Calculated properties

rVV10 run on TiSn3SSe7 (P3m1) finished: E_f = -0.49 eV atom⁻¹